{"formula": "RuCl2(CO)3 on the Al-terminated (100) surface of RuAl precovered with 13.0 H/nm²", "case": "1.07 nm² of surface per periodic cell", "xc": "rev-vdW-DF2", "remark": "the layer rearranges into a higher form than its reference, and a lower one may exist; it may split as it lands", "shortest Ru–Al bond length between adsorbate and surface [angstrom]": 2.70, "shortest O–Al bond length between adsorbate and surface [angstrom]": 2.08, "shortest Cl–Al bond length between adsorbate and surface [angstrom]": 2.32, "longest Ru-C bond length in the adsorbate [angstrom]": 2.03, "longest C-O bond length in the adsorbate [angstrom]": 1.19, "longest Ru-Cl bond length in the adsorbate [angstrom]": 2.55}